First-principles data

Compound & Symmetry & System & Theory & Surface energy [J/m2] \\
\hline
tetragonal Sr$_{2}$Cu$_{6}$P$_{5}$ & No. 139 & (107) slab & PBEsol & 0.67 \\
orthorhombic CdZnMnTe$_{3}$ & No. 44 & (116) slab & r2SCAN+rVV10 & 0.44 \\